Computed values

Task: estimate the DFT-HSE06 result for CdS (P63/mmc).
Answer: calculated direct gap E$_g$^dir 2.35 eV
Experimentally, CdS (wurtzite, P63mc) has a band gap of 2.42 eV (at Γ).

Q: What does r2SCAN+U give for monoclinic Cu$_7$La$_8$O$_{19}$ (C2/c, monoclinic)?
A: The volumetric mass density is 6.95 g/cc and the energy above the convex hull of competing phases is 27 meV per atom.

Q: What does DFT-r2SCAN give for Zn7O6S (P21)?
A: The shear modulus is 41 GPa and the E is 112 GPa.

Task: estimate the r2SCAN, of the electrons alone, at long wavelengths result for rhombohedral BiNaSe$_2$ (R$\bar{3}$m, rhombohedral).
Answer: optical birefringence 0.853 and index of refraction (n) 3.032